crystal & symmetry & lab value & method & result \\
\hline
RbCs4F5 & C2/m & - & HSE06 & shear modulus (VRH average) 10.67 GPa; Hill-averaged Young's modulus 27.70 GPa; maximum zone-centre vibrational frequency of the computational cell 200.7 cm^-1; VRH Poisson's ratio 0.299; longitudinal wave velocity of the polycrystalline aggregate 2.908 km s⁻¹; v$_{t}$ (polycrystal) 1.558 km s⁻¹ \\
Ba1 P2 Zr1 & R-3m, No. 166 & - & PET-OMat-S (machine-learned potential) & shear modulus (VRH average) 43.65 GPa; Hill-averaged Young's modulus 108.9 GPa; elastic stiffness c11 121.2 GPa; elastic stiffness c12 36.07 GPa; elastic stiffness c13 50.18 GPa; elastic stiffness c33 135.7 GPa \\
Mn1 Nb10 Re1 & I4/mmm, No. 139 & - & MACE-MPA-0 (machine-learned potential) & shear modulus (VRH average) 39.62 GPa; Hill-averaged Young's modulus 111.5 GPa; maximum zone-centre vibrational frequency of the computational cell 239.3 cm^-1; mixing enthalpy with respect to P4/mmm Nb$_{5}$Mn and P4/mmm Nb$_{5}$Re -2.234 meV per atom; VRH Poisson's ratio 0.407; longitudinal wave velocity of the polycrystalline aggregate 5.209 km s⁻¹ \\
P1 Pd2 Si1 Sr1 & I4mm, No. 107 & - & PET-OMAD-S (machine-learned potential) & shear modulus (VRH average) 51.84 GPa; Hill-averaged Young's modulus 134.3 GPa; elastic stiffness c11 173.4 GPa; elastic stiffness c12 61.84 GPa; elastic stiffness c13 85.13 GPa; elastic stiffness c33 177.3 GPa \\
C5 Ge1 Si4 & Imm2, No. 44 & - & PBEsol & shear modulus (VRH average) 178.8 GPa; Hill-averaged Young's modulus 419.7 GPa; VRH Poisson's ratio 0.174; theoretical Vickers hardness (H$_{v}$, empirical model) 27.00 GPa; longitudinal wave velocity of the polycrystalline aggregate 10.88 km s⁻¹ \\
Cd1 Se1 Te2 Zn2 & P3m1, No. 156 & - & PBEsol & shear modulus (VRH average) 19.82 GPa; Hill-averaged Young's modulus 52.40 GPa; elastic stiffness c11 76.96 GPa; elastic stiffness c12 33.40 GPa; elastic stiffness c13 32.08 GPa \\
In2 Rh1 Sc3 & P4/mmm, No. 123 & - & MACE-MPA-0 (machine-learned potential) & shear modulus (VRH average) 32.75 GPa; Hill-averaged Young's modulus 85.39 GPa; elastic stiffness c11 116.5 GPa; elastic stiffness c12 40.72 GPa; elastic stiffness c13 64.78 GPa; elastic stiffness c33 80.85 GPa \\
Ag1 Hg2 S1 Sc1 Se3 & Cm, No. 8 & - & PBEsol & shear modulus (VRH average) 10.35 GPa; Hill-averaged Young's modulus 29.18 GPa; VRH Poisson's ratio 0.410; longitudinal wave velocity of the polycrystalline aggregate 3.254 km s⁻¹; v$_{t}$ (polycrystal) 1.273 km s⁻¹ \\
Si2 Ti1 W1 & P4mm, No. 99 & - & PET-OMAD-S (machine-learned potential) & shear modulus (VRH average) 93.67 GPa; Hill-averaged Young's modulus 239.8 GPa; elastic stiffness c11 257.4 GPa; elastic stiffness c12 133.8 GPa; elastic stiffness c13 125.3 GPa; elastic stiffness c33 364.4 GPa \\
Ba1 O6 Rh1 Sb1 & P312, No. 149 & - & SevenNet-0+D3(BJ) (machine-learned potential) & shear modulus (VRH average) 28.29 GPa; Hill-averaged Young's modulus 76.36 GPa; elastic stiffness c11 143.0 GPa; elastic stiffness c12 86.59 GPa; elastic stiffness c13 56.51 GPa; elastic stiffness c33 100.9 GPa \\
Al1 As2 Ga1 & Pmm2, No. 25 & - & PET-OMAD-S (machine-learned potential) & shear modulus (VRH average) 36.68 GPa; Hill-averaged Young's modulus 92.70 GPa; VRH Poisson's ratio 0.264; theoretical Vickers hardness (H$_{v}$, empirical model) 5.538 GPa; longitudinal wave velocity of the polycrystalline aggregate 5.049 km s⁻¹; v$_{t}$ (polycrystal) 2.860 km s⁻¹ \\
Al2 Ni1 Rh1 & Fm-3m, No. 225 & - & SevenNet-l3i5 (machine-learned potential) & shear modulus (VRH average) 35.51 GPa; Hill-averaged Young's modulus 99.55 GPa; relative energy vs. the P4/mmm polymorph -26.44 meV per atom; VRH Poisson's ratio 0.402 \\
Lu3CuO6 & P-1 & - & PBEsol & shear modulus (VRH average) 71.99 GPa; Hill-averaged Young's modulus 188.4 GPa; VRH Poisson's ratio 0.308; longitudinal wave velocity of the polycrystalline aggregate 5.247 km s⁻¹; v$_{t}$ (polycrystal) 2.763 km s⁻¹ \\
Au1 La2 & P-3m1, No. 164 & - & PET-OMat-S (machine-learned potential) & shear modulus (VRH average) 10.79 GPa; Hill-averaged Young's modulus 29.26 GPa; elastic stiffness c11 45.44 GPa; elastic stiffness c12 18.70 GPa; elastic stiffness c13 29.26 GPa; elastic stiffness c33 75.78 GPa \\
I1 Na2 O6 Sc1 & R-3, No. 148 & - & MACE-MPA-0 (machine-learned potential) & shear modulus (VRH average) 55.16 GPa; Hill-averaged Young's modulus 139.8 GPa; elastic stiffness c11 195.9 GPa; elastic stiffness c12 59.24 GPa; elastic stiffness c13 54.11 GPa; elastic stiffness c33 175.4 GPa \\
In1 S1 Sb3 Se4 Te1 & Cm, No. 8 & - & PET-OMAD-S+D3(BJ) (machine-learned potential) & shear modulus (VRH average) 20.92 GPa; Hill-averaged Young's modulus 54.49 GPa; maximum zone-centre vibrational frequency of the computational cell 208.9 cm^-1; mixing enthalpy with respect to Cm InSb$_{3}$STe$_{5}$ and Cm InSb$_{3}$SSe$_{5}$ 0.659 meV per atom; VRH Poisson's ratio 0.303 \\
Pb2 Sr1 Te3 & P-3m1, No. 164 & - & PET-MAD-S 1.6 (machine-learned potential) & shear modulus (VRH average) 21.59 GPa; Hill-averaged Young's modulus 54.57 GPa; elastic stiffness c11 65.79 GPa; elastic stiffness c12 19.78 GPa; elastic stiffness c13 30.08 GPa; elastic stiffness c33 54.98 GPa \\
Al2 Ga3 N4 P1 & Imm2, No. 44 & - & HSE06 & shear modulus (VRH average) 97.42 GPa; Hill-averaged Young's modulus 244.5 GPa; maximum zone-centre vibrational frequency of the computational cell 738.7 cm^-1; mixing enthalpy with respect to Imm2 Al$_{5}$N$_{4}$P and Imm2 Ga$_{5}$N$_{4}$P 6.399 meV per atom; VRH Poisson's ratio 0.255; theoretical Vickers hardness (H$_{v}$, empirical model) 14.71 GPa \\
Cs3RbBr3I & Amm2 & - & PBEsol & shear modulus (VRH average) 5.54 GPa; Hill-averaged Young's modulus 14.41 GPa; maximum zone-centre vibrational frequency of the computational cell 85.71 cm^-1; mixing enthalpy with respect to Cmmm Rb$_{4}$Br$_{3}$I and Cmmm Cs$_{4}$Br$_{3}$I 1.640 meV per atom; VRH Poisson's ratio 0.301; longitudinal wave velocity of the polycrystalline aggregate 2.277 km s⁻¹ \\
N3 Nb1 V1 Zr1 & Cm, No. 8 & - & PET-OMAD-S (machine-learned potential) & shear modulus (VRH average) 174.8 GPa; Hill-averaged Young's modulus 432.6 GPa; VRH Poisson's ratio 0.237; longitudinal wave velocity of the polycrystalline aggregate 8.300 km s⁻¹; v$_{t}$ (polycrystal) 4.871 km s⁻¹; Debye temperature from elastic constants 736.4 K \\
Br2 Cl2 Cs2 Zn1 & I4/mmm, No. 139 & - & PBEsol & shear modulus (VRH average) 6.91 GPa; Hill-averaged Young's modulus 18.26 GPa; elastic stiffness c11 30.67 GPa; elastic stiffness c12 12.05 GPa; elastic stiffness c13 9.68 GPa \\
KHgInBr6 & P312 & - & PET-OMat-S+D3(BJ) (machine-learned potential) & shear modulus (VRH average) 4.27 GPa; Hill-averaged Young's modulus 11.80 GPa; elastic stiffness c11 32.36 GPa; elastic stiffness c12 20.00 GPa; elastic stiffness c13 11.35 GPa; elastic stiffness c33 15.94 GPa \\
Al1 Mo2 Nb1 & Ama2, No. 40 & - & PET-MAD-S 1.6 (machine-learned potential) & shear modulus (VRH average) 109.3 GPa; Hill-averaged Young's modulus 271.8 GPa; VRH Poisson's ratio 0.243; longitudinal wave velocity of the polycrystalline aggregate 6.296 km s⁻¹; v$_{t}$ (polycrystal) 3.666 km s⁻¹; Debye temperature from elastic constants 481.3 K \\
C1 Ge3 Hf1 Si3 & Pmm2, No. 25 & - & MACE-MPA-0 (machine-learned potential) & shear modulus (VRH average) 21.03 GPa; Hill-averaged Young's modulus 58.23 GPa; VRH Poisson's ratio 0.384; longitudinal wave velocity of the polycrystalline aggregate 4.634 km s⁻¹; v$_{t}$ (polycrystal) 2.010 km s⁻¹; Debye temperature from elastic constants 250.5 K \\
CoSi & C2/m & CoSi (B20, P213): Debye temperature 625 K (from elastic constants) & PET-OMAD-S (machine-learned potential) & shear modulus (VRH average) 51.45 GPa; Hill-averaged Young's modulus 141.7 GPa; VRH Poisson's ratio 0.377; longitudinal wave velocity of the polycrystalline aggregate 6.555 km s⁻¹; v$_{t}$ (polycrystal) 2.911 km s⁻¹; Debye temperature from elastic constants 428.4 K \\
K4 Li3 Na1 S2 Se2 & Fmm2, No. 42 & - & PET-OMAD-S (machine-learned potential) & shear modulus (VRH average) 15.21 GPa; Hill-averaged Young's modulus 38.05 GPa; maximum zone-centre vibrational frequency of the computational cell 369.4 cm^-1; mixing enthalpy with respect to P4mm K$_{2}$Li$_{2}$SSe and P4mm K$_{2}$Na$_{2}$SSe 13.74 meV per atom; VRH Poisson's ratio 0.251; longitudinal wave velocity of the polycrystalline aggregate 4.295 km s⁻¹ \\
Ge4 Pb1 Si1 & P3m1, No. 156 & - & MACE-MPA-0 (machine-learned potential) & shear modulus (VRH average) 25.20 GPa; Hill-averaged Young's modulus 65.96 GPa; elastic stiffness c11 93.70 GPa; elastic stiffness c12 39.38 GPa; elastic stiffness c13 36.74 GPa; elastic stiffness c33 105.1 GPa \\
Cd3 S7 Zn4 & R3m, No. 160 & - & SevenNet-l3i5 (machine-learned potential) & shear modulus (VRH average) 20.54 GPa; Hill-averaged Young's modulus 55.48 GPa; elastic stiffness c11 91.94 GPa; elastic stiffness c12 45.65 GPa; elastic stiffness c13 42.14 GPa; elastic stiffness c33 113.3 GPa \\
Cd1 Mg1 Se1 Te3 Zn2 & Cm, No. 8 & - & PET-OMAD-S (machine-learned potential) & shear modulus (VRH average) 17.44 GPa; Hill-averaged Young's modulus 46.31 GPa; maximum zone-centre vibrational frequency of the computational cell 279.4 cm^-1; mixing enthalpy with respect to I-42m MgCdZn$_{2}$Te$_{4}$ and I-42m MgCdZn$_{2}$Se$_{4}$ 8.845 meV per atom; VRH Poisson's ratio 0.328; longitudinal wave velocity of the polycrystalline aggregate 3.621 km s⁻¹ \\
Hf2 Pd1 & I4/mmm, No. 139 & - & PET-OMAD-S (machine-learned potential) & shear modulus (VRH average) 46.34 GPa; Hill-averaged Young's modulus 124.7 GPa; elastic stiffness c11 194.2 GPa; elastic stiffness c12 83.52 GPa; elastic stiffness c13 124.2 GPa; elastic stiffness c33 154.4 GPa \\
Ag2 Be1 Si1 Te4 & I-4, No. 82 & - & PET-OMat-S (machine-learned potential) & shear modulus (VRH average) 18.35 GPa; Hill-averaged Young's modulus 48.43 GPa; elastic stiffness c11 64.13 GPa; elastic stiffness c12 36.77 GPa; elastic stiffness c13 37.08 GPa; elastic stiffness c33 54.13 GPa \\
Al1 La2 Si1 & Amm2, No. 38 & - & PET-OMAD-S (machine-learned potential) & shear modulus (VRH average) 21.46 GPa; Hill-averaged Young's modulus 57.40 GPa; VRH Poisson's ratio 0.337; longitudinal wave velocity of the polycrystalline aggregate 4.096 km s⁻¹; v$_{t}$ (polycrystal) 2.029 km s⁻¹; Debye temperature from elastic constants 227.4 K \\